We ran r²SCAN+rVV10 on a (0001)-oriented surface of trigonal Nb$_{6}$Mg$_{3}$O$_{11}$ (space group P$\bar{3}$m1) and found that its work function Φ is 3.28 eV. We ran a learned potential, on a structure that the potential relaxed and DFT didn't on rhombohedral Y$_{3}$Si (space group R$\bar{3}$m) and found that its volume after relaxation with a machine-learning interatomic potential instead of DFT is 28.82 A^3/atom, its MLFF formation energy E$_{form}$ of the MLFF-optimised structure without DFT re-optimisation is -0.158 eV/atom and its ML-potential decomposition energy (negative if stable, structure relaxed by the potential and not by DFT) is 365 meV per atom.